According to GGA-PBEsol, Cs2CaMgBi2 in P-4m2 (remark: doubtful) has a static relative permittivity of 12.8.